Calculated properties

MeOH adsorbed on bare β-Si3N4(10-10), coverage 0.76 per nm², intact; r²SCAN+rVV10; shortest O_ads–Si_surf bond distance: 1.82 Å; largest change in C-O bond length on adsorption: 0.064 Å; largest change in C-H bond length on adsorption: -0.008 Å; largest change in O-H bond length on adsorption: 0.008 Å